DFT results

With r²SCAN with half a core hole, we obtain for an O atom (neighbours Ga at 1.90 Å (which has 4 O), In at 2.18 Å (5 O), In at 2.23 Å (6 O), In at 2.56 Å (6 O)) in glassy InGaZnO4 (defect-free, quenched sample 5, 1 eV broadening, energy scale calibrated to ZnO's measured peak) (remark: such values missed their lab check; a learned potential made the glass) a leading-edge position of the O K-edge XAS at σ_abs = 0.25 Mb of 531.87 eV, an O K-edge XAS centroid (528–548 eV) of 538.38 eV, an energy position of peak 1 of 2 in the O K-edge X-ray absorption near-edge structure of 533.3 eV and an O K-edge XAS peak position (peak 2 of 2) of 538.7 eV.